Calculated properties

Calculations on AuAgO2 [#10] (1 + 1 superlattice) with HSE06+D3(BJ) yield an optical absorption threshold at 10 per micron of 1.077 eV, a spectral reflectance at 589 nm of 35.00 %, a n(589 nm) of 3.505, an optical extinction coefficient at a wavelength of 589 nm of 1.129, a n(193 nm) of 1.813 and an optical extinction coefficient at a wavelength of 193 nm of 1.316.

With HSE06, we obtain for AlScCu2O4 [#166] (1 + 1 superlattice) an optical absorption threshold at 10 per micron of 3.679 eV, a spectral reflectance at 589 nm of 14.60 %, a n(589 nm) of 2.237, an optical extinction coefficient at a wavelength of 589 nm of 0.000, a n(193 nm) of 1.311 and an optical extinction coefficient at a wavelength of 193 nm of 0.828.